Calculated properties

We ran HSE12s on a neutral In-on-Pt antisite in Rh2PtIn in I4/mmm (32-atom cell) and found that its average DOS within approximately ±0.4 eV of the Fermi level is 0.666 states/eV per atom.

We ran DFT (PBEsol) on V₃Cr in No. 123 and found that its volume per atom is 12.4 A^3/atom.

When ScGa₂AlO₆ in No. 15 is calculated with HSE06 hybrid DFT, the unit-cell parameter a is 9.403 Å, the unit-cell parameter b is 8.888 Å, the lattice parameter c is 5.198 Å, the calculated density is 4.751 g/cm^3, the mean nearest-neighbour distance is 1.860 Å and the conventional unit cell angle β is 98.44 deg.

We ran r2SCAN+SOC on the (11-20) surface of Cu3Sn in P63/mmc (11.0 Å film) (remark: doubtful: it includes the strain energy of another functional's geometry) and found that its E_surf is 1.11 J/m².